* Au1 Ga1 Te2 (No. 160), (11-20) slab, t_film = 8.9 Å: PBE (remark: doubtful: it includes the strain energy of another functional's geometry) surface energy 0.06 J/m2